DFT results

Calculations on non-centrosymmetric orthorhombic HfO2 (Pca2_1) with a cation-site Al fraction of 12.5%, a compensating O-site vacancy fraction of 3.12% and dopant clustering on adjacent sites (homogeneous switching via polar/spacer layer exchange, stress-free Hf28Al4O62 cell) with GGA-PBEsol (remark: the same calculation in r2SCAN+rVV10 missed its lab check; real films switch at far lower fields) yield an intrinsic coercive field from max. dE/dP along the path, forward switching of 13.3 MV/cm and an E_c,int from the path's maximum slope, backward direction of 13.7 MV/cm. With scalar-relativistic r²SCAN, we obtain for the N–Ca pair (neutral atoms, isolated) (interaction energy as a fraction of the bare internuclear repulsion, lowest state identified) (remark: not checked against measurements) a screening function φ(1.5 Å) of 6.03e-06, a screening function φ(1.6 Å) of -0.000802 and a screening function φ(1.8 Å) of -0.00161. Calculations on the reaction RuO4 → RuO4* (in which the surface's Si-N bond parts) on amorphous Si3N4 with 4.3 NH2 and 4.3 NH per nm² (1.16 nm² cell) with HSE06-D3(BJ)//r²SCAN+rVV10 (remark: r2SCAN+rVV10 missed its lab check on barriers; an unconfirmed saddle; its edge-sharing tetrahedra may be unusually reactive; one patch of a glass that a learned potential made; the slab has a lower form) yield a transition-state energy relative to the separated reactants of 0.55 eV. With PBEsol on r²SCAN geometries, we obtain for selenium on a nitrogen site at an I1-type (0001) stacking fault in InN (P63mc, no. 186) (q = +1) (remark: not checked against measurements) a dopant segregation energy at the site closest to the fault plane, taken from the side of the polar fault with the lower dopant energy, negative values meaning segregation is favored of 0.007 eV and a minimum segregation energy over sites near the planar fault, for the side of the polar fault on which the defect has the lower energy, negative if bound to the fault of -0.029 eV. Calculations on a Cl atom (bonded to 2 Zn of the surface) of reacted SiMe3Cl (split into C3H9Si (on O) and Cl (on Zn)) on pristine am-InGaZnO4 surface (0.86 nm⁻² coverage) with PBEsol ΔSCF on r²SCAN+rVV10 geometries (remark: not checked against measurements; one small patch, and a learned potential made the glass; other products may be lower) yield a Cl 2p3/2 CLS w.r.t. the Si-bound Cl site of gas-phase TMSCl of -0.68 eV. With HSE06 hybrid DFT, we obtain for an As atom occupying an O lattice site (AsO) in monoclinic O2Zr (charge +2, spin 1/2, on the O site with 3 Zr at a mean 2.09 Å, about C1 symmetry, nucleus: Zr with 6 O at 2.03 to 2.34 Å and 1 As at 2.86 Å, 2.86 Å from the atom with the most spin) (remark: this charge is never the stable one; the isotropic part lacks core polarization) an anisotropic component (A∥ − A_iso)/2 of the ⁹¹Zr hyperfine tensor of -10.1 MHz. With a collision-limit estimate on CCSD(T)//PBE0-D3(BJ), we obtain for the gas-phase reaction WCl5(OtBu) → WCl5 + OtBu (remark: not checked against measurements; spin-orbit coupling is treated only roughly) a log10 of the upper limit to the high-pressure-limit rate constant (s⁻¹) at 200 °C of -13.2, a log10 of the upper limit to the high-pressure-limit rate constant (s⁻¹) at 300 °C of -7.5 and a log10 of the upper limit to the high-pressure-limit rate constant (s⁻¹) at 400 °C of -3.4. With PBE0-D3(BJ)//ωB97X-D3(BJ), we obtain for the gas-phase reaction Ru(chd)(CO)2 + Si(OH)2(OSiH3)2 → RuH(OSi(OH)(OSiH3)2)(chd)(CO)2 (second reactant: a molecular model of a geminal silanol; surface modeled: silica; chd: 1,3-cyclohexadiene) (remark: not checked against measurements) a ΔH‡(298 K) relative to separated reactants on the singlet surface of 66.1 kJ/mol. Calculations on the reaction O-[C5H13O2Si]* + Ru(EtCp)(dmpd) → O-Ru(EtCp)* + [C5H13O2Si]dmpd (Ru(EtCp)(dmpd) = (2,4-dimethylpentadienyl)(ethylcyclopentadienyl)ruthenium) at a full inhibitor layer of trimethoxy(propyl)silane (bound by Si(nPr)(OMe)3 + H* → SiC5H13O2* + CH4O; 2.8 per nm²), less one molecule per cell, on amorphous SiO2 with 4.1 OH per nm² (1.45 nm² cell) with HSE06-D3(BJ)//r²SCAN+rVV10 (remark: not checked against measurements; one patch of a glass that a learned potential made; the separated products may be too high; the slab has a lower form) yield a net reaction energy with reactants and products at infinite separation of 2.77 eV. With r2SCAN meta-GGA, we obtain for a Ga atom (bonded to 4 O; 3.04 Å from the defect) at an O vacancy (charge +2; the missing O was bonded to 1 In and 3 Ga; nearest metals Ga at 2.2 Å, In at 2.3 Å, Ga at 2.5 Å, Ga at 2.6 Å and Ga at 3.0 Å) in amorphous In-Ga-Zn oxide (In:Ga:Zn = 1:3:2) (remark: not checked against measurements; a learned potential made the glass; without the cell's charged background, about 0.2 eV higher per unit of positive charge; with the core hole its sign may differ) an initial-state Ga 1s core-level shift (CLS) from the mean Ga binding energy in the defect-free film of 0.36 eV and a Ga 1s BE shift (initial state only, same atom, defective minus pristine) of 0.04 eV. Calculations on a shorted capacitor of polar (Pca21) Hf0.5Zr0.5O2 (001) between Ti-ended TiN(111) electrodes (8 cation planes thick, ordered alloy, rock-salt TiN strained to fit the film, abrupt single-domain model, polarization counted from cubic fluorite, with 1 O added for each outermost cation at its top interface, polarized away from the top interface) with PBEsol on r²SCAN+rVV10 geometries (remark: the same calculation in HSE06 missed its lab check; the film became distorted at an interface) yield an n-type SBH (polarization away from the interface) of 1.26 eV, an electron SBH at the interface on the head side of the polarization vector of 0.37 eV, a φ_Bp at the interface where P points from the electrode into the film of 2.73 eV and a hole Schottky barrier height with polarization pointing toward the interface of 3.62 eV. With CCSD(T)//ωB97X-D3(BJ), we obtain for gaseous CrBr (name: chromium monobromide) (remark: not checked against measurements; a ground state's spin is unsure) an adiabatic electron affinity (EA_a) of 1.24 eV and an anion vertical detachment energy of 1.43 eV. With r²SCAN-D4/SMD//B3LYP-D4 with no outer waters, we obtain for the aqueous conversion of [Cu(HO2)3(H2O)]⁻ (square planar, doublet, ligand bound by 3 O, protonated at O ×3) to [Cu(HO2)3]⁻ (T-shaped, doublet, ligand bound by 3 O, protonated at O ×3) (balanced by liquid water; ligand, in any protonation state: peroxide) (remark: not checked against measurements) a ΔG°(25 °C) of 11.6 kJ/mol. With B2GP-PLYP-D3(BJ)//ωB97X-D3(BJ), we obtain for the gas-phase dissociative ionization e⁻ + nPrCOOH → nPr⁺ (rearranged) + HOCO + 2 e⁻ (parent molecule: butyric acid) (remark: this method's mean absolute error is over its lab check's limit) a thermochemical threshold E_th(0 K) of 11.11 eV. Calculations on Gd-substituted Pbca ZrO2 (antipolar orthorhombic), Gd/(all cations) = 6.25%, compensating O vacancy site fraction = 1.56% (film constrained in plane to the (001) net of the polar phase, biaxially strained by -2%, own lowest-energy orientation, alloy modeled by one Zr30Gd2O63 SQS) with r²SCAN+rVV10 yield an average Bader charge per Gd atom of 2.19 e, an average Bader charge per Zr atom of 2.68 e and an average Bader charge per O atom of -1.35 e. With r²SCAN+rVV10, we obtain for the ligand transfer F* + HCOOH → HCOO* + HF, which hands HCOO to a top Al atom (originally bonded to 3 O and 3 F) on fluorinated α-Al2O3(0001) with 15.3 F/nm² (A = 1.37 nm² per surface cell) (remark: the ligand ends on another atom) a reaction ZPE change, ΔZPE_rxn (separated products minus separated reactants) of -0.08 eV.